With GGA-PBEsol, we obtain for P42/nmc-phase Hf₀.₅Zr₀.₅O₂ with 6.25% La and 6.25% Y cation substitution, compensated by vacancies on 3.12% of the O sites (fully relaxed, single Hf₁₄Zr₁₄La₂Y₂O₆₂ SQS) (remark: not checked against measurements) an average high-frequency dielectric constant ε∞ of 5.26.

Calculations on polar orthorhombic (Pca21) HfO₂ with Mg on 3.12% of the cation sites and Mo on 3.12% of the cation sites (fully relaxed, single Hf₃₀MgMoO₆₄ SQS) with r2SCAN+rVV10 (remark: not checked against measurements) yield an average high-frequency dielectric constant ε∞ of 4.85.

With r²SCAN, we obtain for polar orthorhombic (Pca21) Hf0.5Zr0.5O2 with S on 1.56% of the anion sites (stress-free, one quasi-random Hf16Zr16O63S cell) (remark: not checked against measurements) an average high-frequency dielectric constant ε∞ of 4.98.

With GGA-PBEsol, we obtain for P21/c Hf₀.₅Zr₀.₅O₂ co-doped with 12.5% Gd on the cation sublattice and 6.25% F on the anion sublattice (fully relaxed, single Hf₁₄Zr₁₄Gd₄O₆₀F₄ SQS) (remark: not checked against measurements) an average high-frequency dielectric constant ε∞ of 4.89.

With HSE, we obtain for polar orthorhombic (Pca21) ZrO₂ with Sr on 6.25% of the cation sites and Nb on 12.5% of the cation sites (fully relaxed, single Zr₂₆Nb₄Sr₂O₆₄ SQS) (remark: not checked against measurements) an average high-frequency dielectric constant ε∞ of 4.74.

Calculations on Al/P co-doped tetragonal HfO₂ (P42/nmc) with 9.38% Al and 9.38% P on the cation sites (fully relaxed, single Hf₂₆Al₃P₃O₆₄ SQS) with r2SCAN+rVV10 (remark: not checked against measurements; the tetragonal cell is distorted, and is tetragonal only on average; the cell is held, and may deform if free) yield an average high-frequency dielectric constant ε∞ of 4.43.

With GGA-PBEsol, we obtain for tetragonal (P42/nmc) HfO2 with Lu on 6.25% of the cation sites and compensating vacancies on 1.56% of the O sites (clamped to the polar phase's (001) plane at -2% biaxial strain, in its own lowest orientation, one quasi-random Hf30Lu2O63 cell) (remark: not checked against measurements) an average high-frequency dielectric constant ε∞ of 5.15.

Calculations on polar orthorhombic (Pca21) HfO2 with Y on 3.12% of the cation sites and P on 3.12% of the cation sites (stress-free, one quasi-random Hf30YPO64 cell) with r²SCAN (remark: not checked against measurements) yield an average high-frequency dielectric constant ε∞ of 4.61.

With HSE, we obtain for monoclinic (P21/c) HfO2 with Na on 6.25% of the cation sites and compensating vacancies on 4.69% of the O sites (stress-free, one quasi-random Hf30Na2O61 cell) (remark: not checked against measurements) an average high-frequency dielectric constant ε∞ of 4.09.

With r2SCAN+rVV10, we obtain for cation–anion co-doped tetragonal Hf₀.₅Zr₀.₅O₂ (P42/nmc) with Y on 6.25% of cation sites and H on 3.12% of anion sites (fully relaxed, single Hf₁₅Zr₁₅Y₂O₆₂H₂ SQS) (remark: not checked against measurements) an average high-frequency dielectric constant ε∞ of 4.91.

With r2SCAN+rVV10, we obtain for Pr-doped polar orthorhombic Hf₀.₅Zr₀.₅O₂ (Pca2₁) with Pr on 6.25% of cation sites and charge-compensating vacancies on 1.56% of O sites (fully relaxed, single Hf₁₅Zr₁₅Pr₂O₆₃ SQS) (remark: not checked against measurements) an average high-frequency dielectric constant ε∞ of 4.85.

Calculations on Y–Ce co-doped polar o-phase HfO₂ (Pca2_1) with Y on 6.25% and Ce on 3.12% of cation sites, compensated by vacancies on 1.56% of O sites (fully relaxed, single Hf₂₉Y₂CeO₆₃ SQS) with r2SCAN+rVV10 (remark: not checked against measurements) yield an average high-frequency dielectric constant ε∞ of 4.75.

With r²SCAN, we obtain for tetragonal (P42/nmc) HfO2 with Al on 3.12% of the cation sites, Y on 3.12% of the cation sites and compensating vacancies on 1.56% of the O sites (stress-free, one quasi-random Hf30AlYO63 cell) (remark: not checked against measurements; the tetragonal cell is distorted, and is tetragonal only on average) an average high-frequency dielectric constant ε∞ of 4.60.

Calculations on Tm-doped polar orthorhombic HfO₂ (Pca2₁) with Tm on 6.25% of cation sites and charge-compensating vacancies on 1.56% of O sites (fully relaxed, single Hf₃₀Tm₂O₆₃ SQS) with r²SCAN (remark: not checked against measurements) yield an average high-frequency dielectric constant ε∞ of 4.65.